{"formula": "SiMe3Cl adsorbed on fluorinated bixbyite Y2O3(111), with 3.1 bridging F per nm²", "case": "adsorbed as the whole molecule, 0.52 per square nanometre", "xc": "r2SCAN+rVV10", "remark": "at best metastable, as a reacted form is lower in r2SCAN+rVV10", "length of the shortest adsorbate-to-surface Cl-Y bond [Å]": 3.12, "maximum change in Si–Cl bond length upon adsorption [Å]": 0.066, "maximum change in Si–C bond length upon adsorption [Å]": -0.010}